{"formula": "wurtzite silicon carbide", "case": "initially wurtzite", "xc": "DFT (PBEsol)", "energy relative to the R3m structure [meV/atom]": 2.81}